Calculated properties

| compound | space group | system | method | result |
|---|---|---|---|---|
| SrTe | #194 | (101̄0) face, film 11.9 angstroms in thickness | sX-LDA | ionization energy 5.62 eV |
| RbCuCl₃ | #140 | (100) face, film 7.0 angstroms in thickness | DFT-r2SCAN | electron work function 6.54 eV |